DFT results

Compound & Symmetry & System & Theory & Remark & Result \\
\hline
hydroxylated α-cristobalite SiO2(101) (single silanols, 4.9 OH/nm²) & - & Cl atom (bonded to Sn; 4.5 Å above the adsorbate-free surface's top heavy atom) of intact adsorbed SnCl4, at a coverage of 0.61/nm² & r²SCAN on r²SCAN+rVV10 geometries & - & ground-state Bader charge of Cl -0.54 e; Bader charge on core-ionised Cl, counting the hole's positive charge 0.13 e; number of electrons gained by the adsorbate on core-hole formation from Bader analysis, which overestimates the charge transfer 0.06 \\
a-In–Ga–Zn–O with cation ratio In:Ga:Zn = 2:1:1 & - & O atom (bonded to 3 In and 1 Ga at 1.92 to 2.27 Å), quenched structure 5, no defects & r2SCAN & such values missed their lab check; a learned potential made the glass & ¹⁷O C_Q 3.71 MHz; electric field gradient asymmetry parameter 0.14 \\
the aqueous cleavage of the Si-O bond of Si(OH)3-OSiH3 (a cluster model of SiO2) by HCl & - & 3 further explicit waters, etchant at 1 mol/L, its parts already together, associative path & ωB97M-V/C-PCM//B3LYP-D4 & this method missed its lab check & Gibbs free energy of association of the separated reactants into the reactant complex at 25 °C 16.4 kJ mol⁻¹; ΔG‡(TS1) relative to separated reactants (Si–Cl formation + 2 H transfers, 25 °C) 82.4 kJ mol⁻¹; Gibbs free energy of TS2 (Si–O bond cleavage) relative to the separated reactants at 25 °C 84.4 kJ mol⁻¹; product-complex free energy at 25 °C, referenced to the free reactants 53.9 kJ mol⁻¹ \\
α-Al2O3 & - & Hf-for-Al substitution (Hf(Al)), charge state q = 0, spin S = 1/2 & r²SCAN + T-matrix & not checked against measurements; leaves out scattering by the defect's spin or reorientation & phonon-scattering resonance frequency f_res 3.3 THz \\
the reaction Al(acac)(CH3)2* → Al(acac)(CH3)* + CH3* on Co(0001) & - & acac: acetylacetonate & harmonic transition-state theory on optB88-vdW//rev-vdW-DF2 & the same calculation in rev-vdW-DF2 missed its lab check on barriers; no saddle, as the path falls straight to the products & log10 k_fwd (s⁻¹) at 200 °C 12.4; log10 k_fwd (s⁻¹) at 300 °C 12.5; log10 k_fwd (s⁻¹) at 400 °C 12.5; log₁₀(k_−1/s⁻¹), reverse step, per site with θ = 1 for each reacting adsorbate, T = 300 °C 8.1; log10 of the reaction probability per gas-surface collision at 300 °C 0.0 \\
a-In–Ga–Zn–O with cation ratio In:Ga:Zn = 1:1:4 & - & In atom (neighbours O at 2.06, 2.14, 2.15, 2.16 and 2.36 Å; nearest metal Zn at 2.99 Å; 5.03 Å from the defect) at an O vacancy (charge +1; the missing O was bonded to 4 Zn; nearest metals Zn at 1.9 Å, Zn at 2.1 Å, Zn at 2.3 Å, Zn at 3.1 Å and In at 3.5 Å) & HSE06 on r²SCAN geometries & a learned potential made the glass; this form is never the stable one in HSE06 & s-projected atomic spin population (PAW sphere) 0.002 electrons; spin-up minus spin-down p occupancy of the atom's PAW sphere 0.001 electrons; d-orbital spin population in the atom's PAW sphere 0.000 electrons \\
low-density amorphous InGaZnO4 (4.75 g/cm³) & - & O atom (bonded to 2 Ga and 1 Zn; 2.82 Å from the defect) (the higher in coupling of 2 such) at an O vacancy (charge 0; the missing O was bonded to 1 In, 1 Ga and 1 Zn; nearest metals Ga at 1.5 Å, In at 1.9 Å, Zn at 2.2 Å, Ga at 3.3 Å and Ga at 3.4 Å) & HSE06 on r²SCAN geometries & such values missed their lab check; a learned potential made the glass & ¹⁷O C_Q 5.38 MHz \\
cleavage of the XeF2–F bond in gas-phase XeF3 & - & - & CCSD(T)//ωB97X-D3(BJ) & not checked against measurements & BDE at 0 K 0.03 eV \\
amorphous In-Ga-Zn oxide (In:Ga:Zn = 4:2:3) & - & O atom (bonded to 3 In and 1 Ga; 2.78 Å from the defect) at an O vacancy holding one H (charge +1; as H on metal; the missing O was bonded to 3 In and 1 Zn; nearest metals In at 2.1 Å, In at 2.3 Å, Zn at 2.3 Å, In at 2.4 Å and Zn at 3.2 Å) & r2SCAN & such values missed their lab check; a learned potential made the glass & ¹⁷O C_Q 2.04 MHz; electric field gradient asymmetry parameter 0.87 \\
gas-phase dissociative electron attachment e⁻ + PhCOOH → C7H5O2⁻ (SMILES [O]C(=O)c1ccccc1) + H & - & parent molecule: benzoic acid & CCSD(T)//ωB97X-D3(BJ) & not checked against measurements & minimum energy thermochemically required for the reaction at 0 K 1.07 eV \\
MoBr4 on the (321) surface of molybdenum & - & - & rev-vdW-DF2 & this method missed its lab check & ΔE_ads (negative for stable adsorption) -6.58 eV; formation energy referenced to solid Mo and gas-phase HBr and H2 -7.41 eV \\
a 4-layer stack of WSe2 in AbA BcB CaC AbA stacking & - & sites lettered from the bottom, anions in capitals & optB86b-vdW & not checked against measurements & VBM energy with the top-side vacuum level set to zero -5.132 eV; conduction band minimum relative to the top vacuum level -4.022 eV \\
AlP & No. 216 & screw-oriented perfect dislocation, Burgers vector 1/2⟨110⟩, line along ⟨110⟩, core structure: shuffle set, in the middle of a six-membered ring, dipole array with cores 19 Å apart & HSE06 on r²SCAN geometries & not checked against measurements & dislocation line energy (core + elastic) 0.869 eV/Å \\
AlN & - & As-for-N substitution (As(N)) & DD-RSH-CAM & - & nearest-neighbour As–N distance, charge state +6 1.85 Å; off-center displacement of As (charge state +6) 1.48 Å; nearest-neighbour As–N distance, charge state +3 1.94 Å; off-center displacement of As (charge state +3) 0.54 Å; nearest-neighbour As–Al distance, charge state +1 2.27 Å; off-center displacement of As (charge state +1) 0.14 Å \\
a-Ta2O5 (4.7 OH/nm²) & - & full inhibitor layer of aniline (bound by aniline + OH* → C6H6N* + H2O), surface cell area 1.27 nm², 3.9 molecules nm⁻² & r²SCAN+rVV10 & this method missed its lab check on layers' densities and losses; one patch of a glass that a learned potential made; the full layer is unfavourable at 200 °C and 100 Pa; the slab has a lower form & average reaction energy per molecule 0.15 eV; adsorption reaction energy of the weakest-bound molecule in the layer (negative = exothermic) 0.34 eV \\
fragmentation of a free NbO molecule into Nb⁺ + O⁻ by inelastic electron scattering & - & - & ωB97M-V//ωB97X-D3(BJ) & not checked against measurements; unsure, as CCSD(T) disagrees; an atom's spin-orbit lowering may be too small & minimum energy thermochemically required for the reaction at 0 K 12.49 eV \\
hydrogenated a-Si containing 10 atomic percent hydrogen (represented by H12Si108) & - & reaction Si-Si + HF → Si-F + H-Si of one molecule with one Si-Si bond, for the bond with the lowest-energy transition state found & r²SCAN+rVV10 & barely checked against measurements; a learned potential made the glass; probably about 0.2 eV too low, to judge by coupled cluster on molecules & barrier to reaction from the molecule's energetically most favourable state beside the bond 0.29 eV \\
gaseous VO2Cl⁻ & - & doublet, anion of: chlorodioxovanadium & ωB97X-D3(BJ) & - & Hirshfeld charge q(V) 0.34 e; q_Hirshfeld per O atom -0.49 e; Hirshfeld charge q(Cl) -0.36 e; integrated spin density on the V atom (Hirshfeld partitioning) 1.03; per-atom O Hirshfeld spin population -0.02; integrated spin density on the Cl atom (Hirshfeld partitioning) 0.01 \\
non-polar orthorhombic (Pbcn) HfO2 with Ce on 6.25% of the cation sites & - & clamped to the polar phase's (001) plane at -3% biaxial strain, in its own lowest orientation, one quasi-random Hf30Ce2O64 cell & HSE06 on r²SCAN+rVV10 geometries & not checked against measurements & E_HOMO − E_HOMO(polar Pca2_1 film), anion-aligned -0.35 eV; anion-aligned conduction band edge, with the polar Pca21 film's conduction band edge as zero -0.25 eV \\
gaseous P(O)H2 & - & name: dihydridooxophosphorus & ωB97X-D3(BJ) & - & harmonic wavenumber of normal mode 1 of 6 in order of increasing frequency 799 cm^-1; harmonic wavenumber of normal mode 2 of 6 in order of increasing frequency 846 cm^-1; harmonic wavenumber of normal mode 3 of 6 in order of increasing frequency 1127 cm^-1; harmonic wavenumber of normal mode 4 of 6 in order of increasing frequency 1190 cm^-1; harmonic wavenumber of normal mode 5 of 6 in order of increasing frequency 2386 cm^-1; harmonic wavenumber of normal mode 6 of 6 in order of increasing frequency 2425 cm^-1 \\
gas-phase dissociative ionization e⁻ + Te(tBu)2 → Te(tBu)⁺ + tBu + 2 e⁻ & - & - & PBE0-D3(BJ)//ωB97X-D3(BJ) & not checked against measurements & minimum energy thermochemically required for the reaction at 0 K 9.70 eV \\
3C-SiC & - & Be-for-C substitution (Be(C)), charge q = 0, 2S = 2, n_def = 1×10²⁰ cm⁻³ & HSE06 (partly with r²SCAN force constants) + T-matrix and Boltzmann transport & the same calculation in r2SCAN missed its lab check; leaves out scattering by the defect's spin or reorientation; may not be converged in the phonon mesh; from a small supercell, whose images affect the defect strongly & lattice thermal conductivity at 300 K with a boundary scattering length of 20 nm 27.1 W/mK; lattice thermal conductivity at 300 K with a boundary scattering length of 100 nm 52.7 W/mK; lattice thermal conductivity at 300 K with a boundary scattering length of 1000 nm 80.2 W/mK \\
bare W(110) & - & C atom (bonded to 3 H and C) of intact adsorbed BuOH, coverage 0.88 per nm² & r²SCAN ΔSCF on r²SCAN+rVV10 geometries & not checked against measurements; the hole is probably overscreened in this small cell & core-level C 1s binding-energy shift (relative to C bonded to 3 H and C in gaseous BuOH, after adding the adsorbate-free surface's work function) -0.73 eV; final-state (screening) part of the C 1s shift (relative to C bonded to 3 H and C in gaseous BuOH, after adding the adsorbate-free surface's work function) -1.95 eV \\
aqueous oxidation of the Si-Si bond of SiH(OSiH3)(SiH3)-SiH3 (a cluster model of silicon's native oxide) by H2O2 & - & 3 additional explicit water molecules, 1 M etchant, stepwise oxidation & ωB97M-V/C-PCM//B3LYP-D4 & this method missed its lab check; in ωB97M-V/SMD it lies below a neighboring minimum, so is no barrier from that side & ΔG‡(TS1) relative to separated reactants (Si–O formation + 2 H transfers, 25 °C) 81.8 kJ mol⁻¹ \\
a-In-Ga-Zn-O (In:Ga:Zn = 1:4:1) containing an O_i defect & - & peroxo species when q = 0, r(O–Ga) = 1.95, 2.09 Å and, for the partner atom, r(O′–Ga) = 1.92, 1.96 Å & DD-PBE0 & a learned potential made the glass; not checked against measurements, and a related check on crystals missed; a single hole may be bound too weakly; one site in one model & effective Hubbard correlation energy U of the defect -0.28 eV \\
OH-covered wurtzite ZnO(0001) with 5.6 bridging OH groups per nm² & - & reaction OH* + EtSH → SEt* + H2O (surface group's replacement), surface cell area 1.08 nm² & r²SCAN+rVV10 & the polar slab has an unscreened field; the saddle covers only a later part of the step & TS bond length r(Zn–O), longest of 3 bonds broken in the reaction 4.10 Å; lower bound on the imaginary frequency of the transition state 136 cm^-1 \\
Hf0.5Zr0.5O2:Al (Pca2₁, 6.25% cation-site substitution, 1.56% of O sites vacant for charge balance) & - & (001) film, 0% biaxial strain, Hf15Zr15Al2O63 SQS cell, single domain, axis 1 = long axis, axis 3 ∥ P (fluorite reference) & LDA & not checked against measurements & piezoelectric modulus d33,f of a laterally clamped film along the surface normal -3.29 pm/V \\
epitaxial Al0.5Ga0.5N constrained to the in-plane lattice of its GaN(0001) substrate & - & model's 72 N atoms bonded to two Al and two Ga in the Al0.5Ga0.5N in a stack & PBEsol on HSE06 geometries & atoms' shifts narrowly missed their lab check; one small model of the interface; the alloy is an ordered stand-in; includes this model's interface dipole & average initial-state binding-energy shift ΔE_B of the N 1s level from its mean in the interior of the GaN -0.39 eV; lowest initial-state N 1s BE shift with respect to the average line position in the GaN interior -0.51 eV; maximum initial-state N 1s binding energy shift relative to the average line inside the GaN -0.24 eV \\
SiH2/RhSi(011) (MnP-type, Si-terminated, axes b < a < c) & - & - & RPBE//rev-vdW-DF2 & the same calculation in rev-vdW-DF2 missed its lab check & formation energy referenced to gas-phase SiH4 and H2 -0.46 eV \\
a-In–Ga–Zn–O with cation ratio In:Ga:Zn = 1:2:1 & - & Ga atom (neighbours O at 1.88, 1.93, 1.96 and 2.02 Å; H at 1.60 Å; nearest metal Ga at 2.80 Å; 1.6 Å from the defect) at an O vacancy holding one H (charge -1; as H on metal; the missing O was bonded to 1 In and 2 Ga; nearest metals In at 1.6 Å, Ga at 1.7 Å, Ga at 2.0 Å, Zn at 3.4 Å and In at 3.8 Å) & HSE06 on r²SCAN geometries & such values missed their lab check; a learned potential made the glass; metals trap two of the electrons, and in HSE06 such forms are almost never as stable as charge +1; the sign means little, as η is near 1 & ⁷¹Ga quadrupolar coupling constant C_Q -26.1 MHz; electric field gradient asymmetry parameter 0.95 \\
single interstitial Cu atom in a-Al3O3N & - & charge state +1, E_F at midgap, averaged over the lowest-energy site of each cell & HSE06 on r²SCAN geometries & not checked against measurements; a learned potential made the glass; the glass settled further in some cells & solution energy referenced to the isolated Cu atom -2.22 eV \\
amorphous In-Ga-Zn oxide (In:Ga:Zn = 5:1:3) & - & O atom (bonded to 2 In and 1 Zn; 3.15 Å from the defect) at an O vacancy holding one H (charge +1; as H on metal; the missing O was bonded to 1 Ga and 2 Zn; nearest metals Ga at 1.8 Å, Zn at 2.0 Å, Zn at 2.3 Å, Zn at 2.9 Å and Zn at 3.2 Å) & r2SCAN & such values missed their lab check; a learned potential made the glass & ¹⁷O C_Q 5.66 MHz; electric field gradient asymmetry parameter 0.55 \\